Crystal; Symmetry; Case; Theory; Remark; Result
amorphous oxide with a metal composition of In:Ga:Zn = 1:2:1; -; "O atom (bonded to 2 Ga and 1 Zn; to 1 In, 2 Ga and 1 Zn without the defect; 2.85 Å from the defect) at interstitial H (charge +1; as a hydroxyl; nearest metals Ga at 2.3 Å, Ga at 2.4 Å, In at 2.8 Å, Ga at 2.9 Å and In at 3.0 Å)"; HSE06 on r2SCAN geometries; "such values missed their lab check; a learned potential made the glass; includes a lasting rearrangement of the glass"; electric quadrupole coupling constant C_Q of the O-17 nucleus 5.21 MHz
palladium at the Σ17 (410)[001] symmetric tilt boundary in face-centered cubic copper; -; Cu substitutional site, 1.9 Å off the boundary plane, 1 solute/0.79 nm²; r2SCAN; this method missed its lab check; segregation energy relative to a substitutional site in bulk Cu (negative = favorable segregation) -0.04 eV
Ni(CH2CHCH2)* + H* → Ni* + CH3CHCH2* step on the Al-terminated (100) facet of NiAl; -; -; harmonic transition-state theory on optB88-vdW//rev-vdW-DF2; "the same calculation in rev-vdW-DF2 missed its lab check on barriers; a lower minimum lies just before the saddle"; "200 °C forward rate constant per site at unit coverages, log10(k/s⁻¹) -0.9; 300 °C forward rate constant per site at unit coverages, log10(k/s⁻¹) 1.5; 400 °C forward rate constant per site at unit coverages, log10(k/s⁻¹) 3.2"
W; Im-3m, #229; palladium atoms randomly occupying tungsten lattice sites, c = 3.0/100 per lattice site; r2SCAN on PBEsol geometries; -; "approximate W share of the projected DOS at the Fermi level 95 %; approximate Pd share of the projected DOS at the Fermi level 5 %"
hexagonal La2O3; P-3m1, #164; La-site Ge adjacent to La-site Si, most stable geometry for each charge state; DD-r2SCAN; not checked against measurements; "defect relaxation volume for q = 0 -7.9 Å^3; slope of the defect formation energy versus biaxial strain in the (001) plane (tensile positive) for charge state 0 389 meV/%; strain derivative of the defect formation energy for uniaxial stress along [100] (tensile strain positive), charge state 0, minimum over defect orientations 42 meV/%; rate of change of the formation energy with uniaxial-stress tensile strain along [100], q = 0, highest value over orientations 91 meV/%"
wurtzite GaN; -; Ga-site Fe adjacent to Ga-site Ge, charge 0, spin 2, about C1 symmetry, nucleus: Ga with 4 N at 1.90 to 2.00 Å, 3.17 Å from the atom with the most spin; r2SCAN on HSE06 geometries; "the isotropic part lacks core polarization; in a test radical the isotropic part was over 25% off the all-electron value"; "Fermi contact term for ⁶⁹Ga 9.77 MHz; anisotropic part (A∥ − a_iso)/2 of the ⁶⁹Ga hyperfine interaction 0.55 MHz"
MoHCp(CO)3 adsorbed on Mo(110) precovered with 9.1 CO per nm²; -; supercell area of 1.75 nm²; RPBE//rev-vdW-DF2; the same calculation in rev-vdW-DF2 missed its lab check on clean surfaces; binding energy to the surface (negative if bound) -0.59 eV
InGaZnO4; P2/m, #10; Zn-site Li adjacent to a F interstitial, Ga and Zn ordered in rows, charge +1, spin 3/2, about C1 symmetry, nucleus: Zn with 4 O at 1.94 to 1.98 Å, 4.22 Å from the atom with the most spin; r2SCAN on HSE06 geometries; -; "⁶⁷Zn quadrupolar coupling constant CQ -5.71 MHz; net unpaired spin inside the atomic Voronoi polyhedron 0.018 electrons"
O-covered Ir(111) (0.25 ML, fcc sites, 2×2); -; Si atom (bonded to 2 Cl, and to O and Ir of the surface) of intact adsorbed SiCl2, areal coverage of 0.98 per square nanometer; r2SCAN ΔSCF on r2SCAN+rVV10 geometries; "its lab check passed, but had no case like this; a bond of the surface opens"; EB(Si 2p3/2) (EF = 0, calibrated to one experimental line) 100.68 eV
alpha-quartz SiO2; P3_221, #154; Si-site Al adjacent to a Li interstitial, charge +1, spin 1/2, about C1 symmetry, nucleus: Si with 4 O at 1.60 to 1.64 Å, 3.85 Å from the atom with the most spin; HSE06; "HSE06, which gave the structure, may spread the hole too far; the isotropic part lacks core polarization"; "isotropic hyperfine constant a(²⁹Si) 4.89 MHz; ²⁹Si anisotropic HFCC A_aniso (A∥ = A_iso + 2A_aniso) -0.49 MHz"
anatase (TiO2); -; O-site N, spin state with total moment 2 μB for defect charge +3 and 1 μB for defect charge +2, metastable form of the defect at charge +3; r2SCAN; "one charge is never the lowest (negative U); a lower electronic state was found; one vibration describes it poorly; such barriers missed their lab check, and real ones can be far lower"; classical e⁻ capture barrier (CCD curve crossing, q_initial = +3) 0.10 eV
SiH3SiH2SiH2 on Co/Si-terminated CoSi(100) with 3.4 preadsorbed CO per nm²; -; supercell area of 1.17 nm²; RPBE//rev-vdW-DF2; "the same calculation in rev-vdW-DF2 missed its lab check on clean surfaces; an adsorbate has partly split"; ΔE_form (ref. SiH4(g) and H2(g)) -1.23 eV
amorphous oxide with a metal composition of In:Ga:Zn = 5:1:6; -; "O atom (bonded to 2 In and 1 Ga; 3.74 Å from the defect) at an O vacancy holding one H (charge -1; as H on metal; the missing O was bonded to 4 In; nearest metals In at 1.5 Å, In at 2.1 Å, In at 2.2 Å, In at 2.5 Å and Zn at 3.7 Å)"; r2SCAN; "such values missed their lab check; a learned potential made the glass; it may ionize in a larger cell; metals trap two of the electrons, and in HSE06 such forms are almost never as stable as charge +1"; "electric quadrupole coupling constant C_Q of the O-17 nucleus 4.12 MHz; quadrupolar asymmetry parameter ηQ 0.29"
2H-WSe2; -; Se-site P adjacent to W-site Re, 2H polytype, at the measured lattice, charge 0, Cs symmetry, local vibrational mode: the 2nd highest of 3; r2SCAN; -; "fractional contribution of the defect's phosphorus atom to the kinetic energy of the mode 0.88; fraction of the mode's kinetic energy on a W atom 2.43 Å from the defect's P atom (larger fraction of 2 such atoms) 0.06; kinetic energy fraction of the mode localized on the smaller contributor of the 2 W neighbors at 2.43 Å from the defect P 0.04; angle of the mode eigenvector to the crystallographic c axis at the defect's phosphorus atom 87 degrees"
heavily doped AlP (F-43m) with 3.12% substitution of P by S ([S] = 7.6×10²⁰ cm⁻³); -; periodic neutral impurities, r2SCAN lattice of the undoped host, spin-orbit coupling neglected; TASK on r2SCAN geometries; the same calculation in HSE06 missed its lab check; "calculated energy gap change of the dopant-free host with an equal number of excess electrons in a homogeneous neutralizing background -0.049 eV; electron optical mass in the jellium-doped pure host at equal carrier density 0.400 m₀; unscreened plasma energy Ep of the undoped host with an equal conduction-electron density on a uniform positive background 1.62 eV"
amorphous In-Ga-Zn oxide (In:Ga:Zn = 2:3:1); -; O atom (bonded to 1 In, 1 Ga and 2 Zn at 1.87 to 2.38 Å), defect-free, quenched sample 4; r2SCAN with semicore states; "such values missed their lab check; a learned potential made the glass"; electric quadrupole coupling constant C_Q of the O-17 nucleus -2.66 MHz
2H-MoSe2 (P63/mmc) with I on 6.25% of the Se sites (2.0×10²¹ cm⁻³); -; bulk layered crystal, periodic array of neutral dopants, at the undoped r2SCAN+rVV10 lattice, no spin-orbit coupling; r2SCAN on r2SCAN+rVV10 geometries; "not checked against measurements; one dopant per cell can't show mixed charge states"; free electrons per dopant 1
splitting of SiH3CH3* into CH3* and SiH3* on the silicon-terminated (10-12) face of TaSi2 already carrying 6.5 adsorbed iodine atoms per square nanometer; -; supercell area of 1.53 nm²; rev-vdW-DF2; "this method missed its lab check on clean surfaces' barriers; the surface itself rearranges; an adsorbed state may be short-lived; the barrier may be far too high, as the path may not begin at the reactant's lowest pose; the search may have missed a lower arrangement of the layer; only an estimate, as no saddle converged"; activation barrier relative to the adsorbed reactant 1.90 eV
metal-insulator-metal stack (amorphous Al2O3, Mo(110) electrodes, O excess of 6.2 atoms/nm²); -; "added Y atom (bonded to 5 O at 2.12 to 2.39 Å and 1 Mo at 3.46 Å; 2.4 Å into the amorphous Al2O3 from the electrode's outer plane) at Y on Al's site (2.4 Å into the amorphous Al2O3 from the electrode's outer plane) in a stack"; r2SCAN; "one small model of the interface; the stack has a lower, rebuilt form"; "ground-state net Bader charge on the yttrium atom 2.13 e; electron accumulation on the atom upon its core ionization, counted over bands within approx. 1 eV of the Fermi level 0.32"
amorphous In-Ga mixed oxide with a molar In-to-Ga ratio of 1:2; -; "O atom (bonded to 3 In and 1 Ga; 3.33 Å from the defect) at an O vacancy (charge 0; the missing O was bonded to 2 In and 2 Ga; nearest metals Ga at 1.5 Å, In at 1.8 Å, In at 2.2 Å, Ga at 2.5 Å and Ga at 3.7 Å)"; r2SCAN; "such values missed their lab check; a learned potential made the glass"; "electric quadrupole coupling constant C_Q of the O-17 nucleus 2.81 MHz; quadrupolar asymmetry parameter ηQ 0.57"
amorphous In-Ga-Zn oxide (In:Ga:Zn = 2:1:1); -; "Zn atom (bonded to 4 O; 2.52 Å from the defect) at an O vacancy with one H 2.9 Å away (charge -1; as H on metal; the missing O was bonded to 2 In, 1 Ga and 1 Zn; the metals nearest to the vacant site are Ga at 1.6 Å, In at 1.9 Å, Zn at 2.3 Å, In at 2.3 Å and Zn at 3.0 Å)"; LAK on r2SCAN geometries; "such values missed their lab check; a learned potential made the glass; it may ionize in a larger cell; metals trap two of the electrons, and in HSE06 such forms are almost never as stable as charge +1"; electric quadrupole interaction constant C_Q(⁶⁷Zn) 23.4 MHz
zinc-blende GaP; F-43m; Mn on Ga's site, charge 0, spin 2, about C3v symmetry, nucleus: Ga with 4 P at 2.33 to 2.36 Å, 3.9 Å from the atom with the most spin, mean of 6 alike; DD-PBE0 on HSE06 geometries; -; net unpaired spin inside the atomic Voronoi polyhedron 0.015 electrons
decomposition of WOF4* to WOF3* + F* over silicon-terminated tetragonal WSi2(112) with preadsorbed iodine (5.6 atoms/nm²); -; supercell area of 1.24 nm²; r2SCAN+rVV10//rev-vdW-DF2; "the same calculation in rev-vdW-DF2 missed its lab check on clean surfaces' barriers; the surface itself rearranges; the layer has a lower arrangement that the search missed; the layer rearranges into a higher form than its reference, and a lower one may exist; may include a further rebuilding of the surface"; activation barrier relative to the adsorbed reactant 1.06 eV
cubic Sc2O3; -; Sc-site Mo, substitutional site 8a, coordination number 6 with O ligands, mean bond length at the site 2.12 Å; r2SCAN; -; Q_Bader(Mo), q = -2 1.22 e